Calculated properties

* Cr₂ThO₄ [I4₁/a, No. 88]: HSE06 calculated electronic band gap 3.3 eV
* Fe₃Al₁₀ [P6₃/mmc, No. 194], no spin: r²SCAN calculated electronic band gap 0.0 eV